First-principles data

bare wurtzite ZnO(10-10) surface, surface Zn atom (bonded to 3 O, and to N of the adsorbate; 0.1 Å above the adsorbate-free surface's top heavy atom; one of 2 alike) beside the adsorbed product of the step ZrCp(NMe2)3 → Zr(C5H5)(NMe2)2* + NMe2*, coverage 0.75 per nm² | PBEsol ΔSCF on r²SCAN+rVV10 geometries (remark: its lab check passed, but had no case like this; the product may have lower forms) | core-level Zn 2p3/2 binding-energy shift (relative to the substrate's own line): -0.16 eV